formula, symmetry, system, theory, V/N [Å3/atom]
BaPbHf2O6, "Cm, no. 8", -, LDA, 15.2
Mg6SSe2Te3, Pm, -2.4% biaxial strain in the (100) plane, PBEsol, 28.2
NbMo5Ir2, "P-4m2, no. 115", -, PBEsol, 15.3
TaS2H, "R3m, no. 160", -, r²SCAN+rVV10, 15.2
RbKAuAs, P21/m, -, PBEsol, 30.2
CuGePTe, "R3m, no. 160", -, LDA, 22.4
Hf6Te3Se, "Amm2, no. 38", -, r²SCAN+D3(BJ), 24.0
SnSiC, P-3m1, -3% uniaxial strain along [1-100], HSE06, 17.3